Calculated properties

amorphous Ni55Zr26N10W9 by r2SCAN meta-GGA (remark: a learned potential made the glass; this method failed its lab check) -> total thermal conductivity at 300 K 4.36 W/m·K, electronic part of the thermal conductivity (κel) at 300 K 3.72 W/m·K, lattice thermal conductivity κL at 300 K 0.64 W/m·K
amorphous zirconium-tungsten-silicon (67 at.% Zr, 21 at.% W and 12 at.% Si) by r2SCAN meta-GGA (remark: a learned potential made the glass) -> cv (harmonic, 100 K) 0.164 kJ/(kg K), cv (harmonic, 150 K) 0.199 kJ/(kg K), cv (harmonic, 200 K) 0.215 kJ/(kg K), cv (harmonic, 250 K) 0.224 kJ/(kg K), cv (harmonic, 300 K) 0.229 kJ/(kg K), cv (harmonic, 400 K) 0.234 kJ/(kg K)
amorphous Hf19.3Zr11.3Ti2.7O66.7 by r2SCAN meta-GGA (remark: a learned potential made the glass) -> dielectric constant κ (static) 20.292
amorphous SiO2, Pt_Si defect by HSE06 hybrid DFT (remark: this method missed its lab check; a learned potential made the glass; HSE06 spreads holes too much in silica) -> site-to-site standard deviation of the vertical transition level (+1 → 0) relative to the valence band maximum 0.15 eV, site-to-site standard deviation of the vertical transition level (0 → +1) relative to the valence band maximum 0.09 eV, site-to-site standard deviation of the vertical transition level (0 → -1) relative to the valence band maximum 0.62 eV, site-to-site standard deviation of the vertical transition level (-1 → 0) relative to the valence band maximum 0.25 eV, site-to-site standard deviation of the vertical transition level (-1 → -2) relative to the valence band maximum 0.40 eV, site-to-site standard deviation of the vertical transition level (-2 → -1) relative to the valence band maximum 0.58 eV
amorphous Nb2O5, Sb_Nb defect by HSE06 hybrid DFT (remark: this method missed its lab check; a learned potential made the glass) -> site-to-site standard deviation of the vertical transition level (-1 → 0) relative to the valence band maximum 0.31 eV, site-to-site standard deviation of the vertical transition level (-1 → -2) relative to the valence band maximum 0.24 eV, site-to-site standard deviation of the vertical transition level (-2 → -1) relative to the valence band maximum 0.32 eV
amorphous germanium-tellurium (41 at.% Ge and 59 at.% Te) by r2SCAN+rVV10 (remark: a learned potential made the glass; this method failed its lab check; its conductivities tend to be low) -> Allen–Feldman thermal conductivity κAF at T = 100 K 0.149 W/m·K, Allen–Feldman thermal conductivity κAF at T = 150 K 0.155 W/m·K, Allen–Feldman thermal conductivity κAF at T = 200 K 0.158 W/m·K, Allen–Feldman thermal conductivity κAF at T = 250 K 0.159 W/m·K, Allen–Feldman thermal conductivity κAF at T = 400 K 0.160 W/m·K, Allen–Feldman thermal conductivity κAF at T = 500 K 0.161 W/m·K
amorphous Al2HfO5, N_i defect, mean over sites, Fermi level at the valence band's top, against N2 molecules by HSE06 hybrid DFT (remark: this method failed its lab check; a learned potential made the glass) -> defect formation energy E_f in the +1 charge state 1.96 eV, defect formation energy E_f in the 0 charge state 3.90 eV, defect formation energy E_f in the -1 charge state 6.31 eV, defect formation energy E_f in the -2 charge state 9.92 eV, defect formation energy E_f in the -3 charge state 12.78 eV
amorphous Al19.7P11.2Li7.7O61.4 by r2SCAN with HSE06's shift (remark: a learned potential made the glass) -> computed Tauc-plot optical bandgap 6.622 eV, refractive index (633 nm) 1.550